Computed values

Formula; Symmetry; Case; Functional; Remark; Result
Rb2CoNi2S4; Fmmm; -; DFT (PBEsol); -; "average DOS within approximately ±0.4 eV of the Fermi level 0.344 states/eV per atom; electron spin polarization in an energy window around E_F -63.87 %; largest atomic spin magnetic moment 0.862 Bohr magnetons"
NaSrAs; F-43m; (110) surface plane, 12.6 Å thick; DFT (PBEsol); -; CBM depth below vacuum 2.8 eV
Rb2NaBi; Cmcm; -; r2SCAN meta-GGA; -; cell volume per atom 44 Å^3/atom
Mo2CrPdN; P4/mmm; -; SCAN; doubtful; net magnetic moment μ 0.2 μB per atom